Simulation summary

Q: What does DD-PBE0 on HSE06 geometries give for palladium on the gallium site (Pd_Ga) in GaN (charge +1, spin 1, about C3v symmetry, nucleus: N with 3 Ga at 1.94 to 1.98 Å and 1 Pd at 2.06 Å, 2.06 Å from the atom with the most spin, mean of 3 alike)?
A: The isotropic ¹⁴N hyperfine coupling a is 13.2 MHz, the axial ¹⁴N hyperfine coupling b (A∥ = a + 2b) is 6.89 MHz, the quadrupole coupling eQVzz/h of ¹⁴N is 1.83 MHz and the net spin on the atom (in its Voronoi cell) is 0.327 electrons.

Task: estimate the r2SCAN on HSE06 geometries result for Os on Si's site in beta-Si3N4 [P63/m] (charge +1, spin 1/2, about Cs symmetry, nucleus: N with 2 Si at 1.74 to 1.76 Å and 1 Os at 1.84 Å, 1.84 Å from the atom with the most spin) (remark: in a test radical the isotropic part was over 25% off the all-electron value).
Answer: isotropic ¹⁴N hyperfine coupling a -0.50 MHz and axial ¹⁴N hyperfine coupling b (A∥ = a + 2b) 0.89 MHz

Q: What does r2SCAN on HSE06 geometries give for Os on Al's site in wurtzite AlN [P63mc] (charge -1, spin 1, about C3v symmetry, nucleus: N with 4 Al at 1.88 to 1.90 Å, 3.61 Å from the atom with the most spin, mean of 3 alike) (remark: in a test radical the isotropic part was over 25% off the all-electron value)?
A: The isotropic ¹⁴N hyperfine coupling a is 1.43 MHz and the axial ¹⁴N hyperfine coupling b (A∥ = a + 2b) is 0.27 MHz.

Task: estimate the r2SCAN on HSE06 geometries result for the complex formed by carbon on the nitrogen site and a boron-site vacancy (C_N–V_B) in cubic BN [F-43m] (charge 0, spin 1, about C3v symmetry, nucleus: N with 3 B at 1.53 Å, with the most spin, mean of 3 alike) (remark: in a test radical the isotropic part was over 25% off the all-electron value).
Answer: isotropic ¹⁴N hyperfine coupling a 30.5 MHz and axial ¹⁴N hyperfine coupling b (A∥ = a + 2b) 14.6 MHz